Simulation summary

CuC<sub>12</sub>As<sub>4</sub>N<sub>12</sub>F<sub>31</sub> (space group No. 1), (-1 1 2)-oriented surface by r2SCAN+rVV10 (remark: perhaps lowered by a distortion) => γ<sub>surf</sub> 0.19 J/m2
CuInHfS<sub>4</sub> (space group No. 91), (1 0 0)-oriented surface by r2SCAN+rVV10 (remark: may be polar) => γ<sub>surf</sub> 0.79 J/m2
Lu<sub>27</sub>In<sub>7</sub>ZrN<sub>35</sub> (space group No. 146), (10-11)-oriented surface by r2SCAN => γ<sub>surf</sub> 1.79 J/m2
copper(II) metavanadate (space group No. 14), (0 1 1)-oriented surface by r2SCAN => γ<sub>surf</sub> 0.48 J/m2
Gd<sub>16</sub>Si<sub>8</sub>O<sub>39</sub> (space group No. 1), (0 1 1)-oriented surface by r2SCAN => γ<sub>surf</sub> 0.89 J/m2
ScTa<sub>3</sub>N<sub>4</sub> (space group No. 164), (01-13)-oriented surface by r2SCAN => γ<sub>surf</sub> 2.01 J/m2
TaWTcC<sub>2</sub>N (space group No. 25), (0 0 1)-oriented surface by r2SCAN => γ<sub>surf</sub> 2.35 J/m2
AgReO<sub>3</sub> (space group No. 201), (1 0 0)-oriented surface by r2SCAN => γ<sub>surf</sub> 0.56 J/m2
orthorhombic lanthanum yttriate (space group No. 62), (1 0 0)-oriented surface by r2SCAN+rVV10 => γ<sub>surf</sub> 1.29 J/m2
CuAg<sub>3</sub>Au<sub>2</sub> (space group No. 12), (1 1 -2)-oriented surface by r2SCAN => γ<sub>surf</sub> 0.96 J/m2
barium monogermanide (space group No. 19), (1 0 2)-oriented surface by r2SCAN => γ<sub>surf</sub> 0.49 J/m2
B<sub>5</sub>As<sub>3</sub>S<sub>3</sub> (space group No. 9), (1 1 0)-oriented surface by r2SCAN+rVV10 (remark: may be polar) => γ<sub>surf</sub> 1.25 J/m2